Q: What does PW91 give for InGaPSb (space group P3m1, No. 156) (under +4.5% shear between [1-100] and [11-20])?
A: The density of states within about 0.2 eV of the Fermi level is 0.166 states/eV per atom and the mean Fermi velocity is 3.536 10⁵ m/s.